MgZnSe2 in P-4m2, interstitial P, an ordered alloy
functional: r²SCAN+rVV10
remark: the guest may have taken a host atom's site
nearest-neighbour distance d_NN of P (neighbour: Se), charge +3: 2.29 Å